DFT results

At the MACE-MPA-0 (machine-learned potential) level, NbMnSi (P-62m) shows a formation energy per atom of -0.59 eV per atom. At the RPBE level, Co3Ti3Ge2Si (P-6, No. 174) shows a formation energy per atom of -0.62 eV per atom. At the PET-OMat-S (machine-learned potential) level, LiNa5S6 (Amm2, No. 38) shows a formation energy per atom of -0.84 eV per atom. At the rev-vdW-DF2 level, CuCdO2 (P4/mmm, No. 123) shows a formation energy per atom of -0.84 eV per atom. At the PBEsol level, Fe8TaHf3 (P3m1, No. 156) (remark: doubtful: it includes the strain energy of another functional's geometry) shows a formation energy per atom of -0.31 eV per atom. According to PBEsol, γ'-MoC has a formation energy per atom of -0.12 eV per atom. Measurements on MoC (phase not stated) find a formation enthalpy of -28.5 kJ/mol (298.15 K). At the PBEsol level, GaCuSe2 (P4/mmm, No. 123) (remark: doubtful: it includes the strain energy of another functional's geometry) shows a formation energy per atom of -0.25 eV per atom. As measured, GaCuSe2 (I-42d) has a formation enthalpy of -316.6 kJ/mol. According to SCAN, Ni6CoPt (P4/mmm, No. 123) (remark: doubtful: it includes the strain energy of another functional's geometry) has a formation energy per atom of -0.08 eV per atom. According to PBE, ZnCd2SeTe2 (P3m1, No. 156) (remark: doubtful: it includes the strain energy of another functional's geometry) has a formation energy per atom of -0.48 eV per atom. At the PET-OMat-S (machine-learned potential) level, NbWCN (Pm, No. 6) shows a formation energy per atom of -0.33 eV per atom. At the PBEsol level, Pt5Fe3 (Pm, No. 6) shows a formation energy per atom of -0.10 eV per atom. According to LDA, a sheet of TiMoS4 has a formation energy per atom of -1.09 eV per atom.